DFT results

Within PET-MAD-S 1.6 (machine-learned potential), Li8S3O [Pm-3m] (remark: doubtful: the cell and its end members may not have kept one structure) is found to have a mixing energy relative to Li2O and Li2S in the Fm-3m structure of 87.52 meV per atom.